1. reaction Ti(CH3CH(CH3)O)(CH3C(CH3)O)* → Ti(CH3CH(CH3)O)* + CH3C(CH3)O* on Al-terminated γ-TiAl(110): harmonic transition-state theory on rev-vdW-DF2 (remark: this method missed its lab check on barriers) log10 of the forward rate constant in s⁻¹ at 200 °C -3.9, log10 of the forward rate constant in s⁻¹ at 300 °C -1.0, log10 of the forward rate constant in s⁻¹ at 400 °C 1.1, log10 of the reverse rate constant in s⁻¹ at 300 °C, per site at unit coverages 4.5
2. fragmentation of surface-bound SiH2OH into surface-bound SiH2 and OH on the silicon-terminated (10-11) face of MoSi2 in its hexagonal form: harmonic transition-state theory on optB88-vdW//rev-vdW-DF2 (remark: the same calculation in rev-vdW-DF2 missed its lab check on barriers; the surface itself rearranges) log10 of the forward rate constant in s⁻¹ at 200 °C 12.2, log10 of the forward rate constant in s⁻¹ at 300 °C 12.4, log10 of the forward rate constant in s⁻¹ at 400 °C 12.6
3. surface reaction AlF2_ads → AlF_ads + F_ads on IrAl(110), Al/Ir termination: harmonic transition-state theory on optB88-vdW//rev-vdW-DF2 (remark: the same calculation in rev-vdW-DF2 missed its lab check on barriers) log10 of the forward rate constant in s⁻¹ at 200 °C 3.0, log10 of the forward rate constant in s⁻¹ at 300 °C 4.8, log10 of the forward rate constant in s⁻¹ at 400 °C 6.1, log10 of the reverse rate constant in s⁻¹ at 300 °C, per site at unit coverages 11.3
4. the reaction H2O* → OH* + H* on Ir(111): harmonic transition-state theory on RPBE//rev-vdW-DF2 log10 of the forward rate constant in s⁻¹ at 200 °C 4.4, log10 of the forward rate constant in s⁻¹ at 300 °C 5.7, log10 of the forward rate constant in s⁻¹ at 400 °C 6.6, log10 of the reverse rate constant in s⁻¹ at 300 °C, per site at unit coverages 9.3, log₁₀ of the surface reaction probability per collision from the gas phase at 300 °C -9.1